{"compound": "one Sb atom on free-standing monolayer GaS with one S vacancy in the upper face", "method": "RPBE on r2SCAN+rVV10 geometries", "remark": "not checked against measurements; may not be converged", "through-layer migration barrier for an atom landing on the upper face, relative to its landing site [eV]": 3.32, "bottom-to-top penetration barrier (E_b) from the as-landed adsorbed state [eV]": 1.43}
{"compound": "α-quartz SiO₂", "system": "pair made of C incorporated on the O sublattice and C incorporated on the O sublattice, charge -1, spin 1/2, about C1 symmetry, nucleus: Si with 3 O at 1.63 to 1.66 Å and 1 C at 1.81 Å, 1.81 Å from the atom with the most spin", "method": "hybrid DFT (HSE06)", "remark": "the isotropic part lacks core polarization", "Fermi-contact hyperfine coupling a for silicon-29 [MHz]": 15.1, "anisotropic HF interaction constant b for ²⁹Si (defined by A∥ = a + 2b) [MHz]": -4.63}
{"compound": "TiN(111), with a full layer of NH in the places of the next N", "system": "etch step *Ti + *NH2 + HF(g) → *Ti-F + NH3(g) (HF turning NH2 into NH3; once the site has reacted with 1 HF), in-plane supercell area: 0.93 nm2", "method": "rev-vdW-DF2//r2SCAN+rVV10", "remark": "not checked against measurements; a better way to the gas may need less", "product desorption energy [eV]": 0.97}
{"compound": "unsupported (111) nanosheet comprising 5 cationic layers of orthorhombic Pca21-Hf₀.₅Zr₀.₅O₂", "system": "polar axis c, Hf and Zr in alternate planes, with 1 × (3 O replaced by 2 N) on each face per 45 Å² cell", "method": "r2SCAN+rVV10", "remark": "the same calculation in HSE06 missed its lab check; the k-mesh can miss a band edge", "bulk-referenced ionization potential of the positively polarized surface [eV]": 5.91, "ionization energy (IE) from the bulk VBM at the face with negative polarization charge [eV]": 7.20}
{"compound": "aqueous oxidation of the Si-Si bond of SiH3-SiH3 (a cluster model of silicon) by H2O2 with HCl", "system": "microsolvated by 3 additional waters, 1 M etchant with its components preassociated, oxidation in a single step", "method": "r2SCAN-D4/SMD//B3LYP-D4", "remark": "this method missed its lab check", "G(reactant complex) − G(separated reactants) at 25 °C [kJ mol⁻¹]": 33.8, "Gibbs energy of the transition state relative to the separated reactants (2 Si-O bonds form, Si-Si breaks, O-O breaks and H transfer, 25 °C) [kJ/mol]": 87.8, "Gibbs energy ΔG of the post-reactive complex relative to the reactants at infinite separation (25 °C) [kJ mol⁻¹]": -465.8}
{"compound": "amorphous In-Ga-Zn oxide (In:Ga:Zn = 2:1:2)", "system": "O atom (bonded to 1 In, 1 Ga and 2 Zn at 1.84 to 2.27 Å), defect-free, quenched sample 1", "method": "HSE06 on r2SCAN geometries", "remark": "such values missed their lab check; a learned potential made the glass", "C_Q (e²qQ/h) of ¹⁷O [MHz]": -4.11}
{"compound": "otherwise clean Si(001)-(2×1) with a Ge top layer", "system": "reaction SiCl3* → SiCl2* + Cl* (decomposition of an adsorbed fragment; the group's Cl moves to a surface Ge atom that is two bonds from its site, and its Si atom bonds to a surface Ge atom that is two bonds from its site) at the two atoms of one dimer (Ge-SiCl3 and Ge-Cl), 2.36 nm² simulation cell", "method": "HSE06-D3(BJ)//r2SCAN+rVV10", "remark": "r2SCAN+rVV10 missed its lab check on barriers; a state with two lone dangling bonds may have a lower, spin-polarized form", "E_act [eV]": 1.33, "backward reaction barrier [eV]": 1.00}
{"compound": "amorphous SiC:H dielectric whose H atomic fraction is 42% (represented by Si₄₀C₄₄H₆₀)", "system": "reaction Si-Si + HCl → Si-Cl + H-Si of one molecule with one Si-Si bond, at one 2.39 Å bond picked as typical, with the attacked Si bonded to 2 C and 2 Si, and the leaving Si to 1 H, 2 C and 1 Si at angles of 98°, 116° and 116° to the bond, in the product", "method": "r2SCAN+rVV10", "remark": "the glass is a bond-switching model", "Si(attacked)–Si(leaving) distance [Å]": 3.61, "distance between the attacked Si and the Cl of the molecule [Å]": 2.11, "Cl(molecule)–H(transferred) distance [Å]": 2.49, "Si···H distance (leaving atom to transferred atom) [Å]": 1.47}